Calculated properties

At the PBE+D3(BJ) level, ordered W0.5Mo0.5SSe [#6] shows a harmonic average of the effective mass of holes over crystal directions of 0.790 m₀.
According to PBEsol+D3, CaCdF4 [#12] (remark: doubtful) has a harmonic average of the effective mass of holes over crystal directions of 4.118 m₀.
At the DFT-LDA level, CsLiAu2S2 [C2/m] shows a harmonic average of the effective mass of holes over crystal directions of 1.005 m₀.
At the r2SCAN+rVV10 level, GeSb2Se2Te2 [R3m] shows a harmonic average of the effective mass of holes over crystal directions of 0.932 m₀.
According to GGA-PBEsol, ZrSiC2 [#160] has a harmonic average of the effective mass of holes over crystal directions of 0.773 m₀.
According to GGA-PBE, LaYTa2O8 [#1] has a harmonic average of the effective mass of holes over crystal directions of 2.137 m₀.
According to GGA-PBEsol, Ga2Al2Se3S3 [Cm] has a harmonic average of the effective mass of holes over crystal directions of 0.806 m₀ and an enthalpy of mixing ΔH_mix from the Cm end members GaAlS3 and GaAlSe3 of 3.696 meV per atom.
According to BLYP, ordered NaMgSb0.75P0.25 [#8] has a harmonic average of the effective mass of holes over crystal directions of 0.279 m₀.